Computed values

Crystal	Symmetry	Case	Method	Density of states within about 0.2 eV of the Fermi level [states/eV per atom]	Spin polarisation near the Fermi level [%]	Largest spin moment on one atom [μB]
Co3Ru2PtSi3 (cobalt ruthenium platinum silicide)	Amm2, No. 38	at the lattice parameters of Pd3Ru2PtSi3	PBEsol	1.026	-47.89	1.524